DFT results

Task: estimate the DFT (r2SCAN) result for IrSe5Y6 (space group C2/m, no. 12).
Answer: average interband ε₂ between 800 and 2500 nm 14